{"formula": "Bi₂Se₂S", "sg": "Pnma", "xc": "HSE06", "computed lowest direct bandgap [eV]": 1.54, "computed band gap including spin-orbit coupling [eV]": 1.01}